tetragonal La<sub>8</sub>SiBi<sub>5</sub> (#82), neutral v<sub>Bi</sub> center (site 1 of 2), 28-atom cell by optPBE-vdW → DOS near E<sub>F</sub> (about ±0.4 eV) 1.057 states/eV per atom
orthorhombic VOF(001) surface (#62), 10.3 Å film by LDA → magnetization M 0.67 μ_B/atom
AuCu I by HISS → DOS near E<sub>F</sub> (about ±0.4 eV) 0.220 states/eV per atom
tetragonal TiTaCo<sub>2</sub> (#123) by r2SCAN → lattice parameter a 2.829 Å, unit cell dimension c 6.619 Å
ordered Ta<sub>2</sub>W<sub>0.5</sub>Mo<sub>0.5</sub>, (110)-cut slab, about 9 Å thick, with Fe for the outermost W by HSE06 → theoretical E<sub>gap</sub> 0.00 eV
post-perovskite NaZnF<sub>3</sub> (#63), neutral v<sub>F</sub> center (site 2 of 2), 30-atom cell, from the pure elements by SCAN+rVV10 (remark: doubtful: it includes the strain energy of another functional's geometry) → defect formation energy 5.96 eV
rhombohedral ordered In<sub>0.2</sub>Ga<sub>0.2</sub>Al<sub>0.6</sub>Sb(11-20) surface (#160), 6.6 Å film by PBEsol (remark: doubtful) → vacuum work function 4.80 eV
orthorhombic CsRbPdS<sub>2</sub>(010) surface (#44), 11.0 Å film by r2SCAN+SOC → surface energy 0.52 J m-2
rhombohedral La<sub>2</sub>AuAl<sub>6</sub>Ge<sub>4</sub> (#166) by r2SCAN → lattice parameter a 4.260 Å, unit cell dimension c 53.22 Å, crystallographic density D<sub>x</sub> 5.523 g/cm³, average nearest-neighbour interatomic distance 2.652 Å, closest atom–atom distance 2.549 Å
ReMo₃WS₁₀ (Cm, no. 8), 2D form, 1-layer slab by r2SCAN+D3(BJ) → E<sub>f</sub> -0.84 eV atom⁻¹
tetragonal SrFe<sub>2</sub>P<sub>2</sub>(101) surface (#139), 3.6 Å film by r2SCAN → DOS near E<sub>F</sub> (about ±0.2 eV) 0.329 states/eV per atom, spin polarization near E<sub>F</sub> 17.08 %, max. atomic spin moment m<sub>s</sub> 2.359 μB
MoNi3Ga2 (P4/mmm) by r2SCAN → lattice parameter a 2.721 Å, unit cell dimension c 9.909 Å, crystallographic density D<sub>x</sub> 9.315 g/cm³, average nearest-neighbour interatomic distance 2.509 Å, average bond length from Mo to its 12 closest atoms 2.663 Å
1T-TiS<sub>2</sub>, As<sub>Ti</sub> center, 1 in 9 by r2SCAN+D3(BJ) → ΔE<sub>sub</sub> 4.82 eV
monoclinic Rb<sub>3</sub>LaCl<sub>6</sub>(010) surface (#12), 8.0 Å film by TM (remark: doubtful: the run may have ended in a false, metastable or unconverged electronic or spin state) → theoretical minimum vertical band gap 4.413 eV
trigonal Sr<sub>6</sub>PdNi (#163), Pt<sub>Pd</sub> center, 1 in 4 by PBEsol → ΔE<sub>sub</sub> -0.67 eV
monoclinic ordered MoSe<sub>0.5</sub>Te<sub>1.5</sub> (#10), two-dimensional (2D) nanosheet, 2 layers by rVV10 → electron affinity (EA) 4.24 eV